| formula | case | method | remark | conduction band minimum below the vacuum level [eV] |
|---|---|---|---|---|
| ordered GeS₀.₅Se₀.₅ | two-dimensional (2D) nanosheet | PBEsol | - | 3.43 |
| tin(II) iodide | two-dimensional (2D) nanosheet, using the PbI₂ cell parameters | PBE | - | 4.13 |
| BiOCl | sheet | PBE | - | 5.22 |
| molybdenum disulfide | two-dimensional (2D) nanosheet, using the MoSe₂ cell parameters | HSE06@PBE | doubtful: the step to a band edge, which was taken from another method's bands, may not hold here | 4.35 |
| thallium gallium disulfide | two-dimensional (2D) nanosheet, both in-plane lattice constants changed by +2% | HSE06@PBE | doubtful | 5.27 |
| arsenic trisulfide | two-dimensional (2D) nanosheet, +2% in-plane uniaxial strain perpendicular to the shortest lattice vector | PBEsol+D3(BJ) | - | 3.46 |
| indium monosulfide | two-dimensional (2D) nanosheet | HSE06@PBE | - | 3.47 |
| ordered W₀.₅Mo₀.₅S₂ | two-dimensional (2D) nanosheet, +1% in-plane uniaxial strain perpendicular to the shortest lattice vector | TPSS | - | 4.07 |
| ordered Hf₀.₅Ti₀.₅SSe | two-dimensional (2D) nanosheet | revTPSS | - | 5.46 |
| lead(II) oxide | two-dimensional (2D) nanosheet | HSE06 | - | 1.74 |
| gallium(II) sulfide | two-dimensional (2D) nanosheet, both in-plane lattice constants changed by +3% | PBE | - | 4.36 |
| ordered W₀.₅Mo₀.₅O₃ | two-dimensional (2D) nanosheet | r²SCAN+rVV10 | doubtful | 7.53 |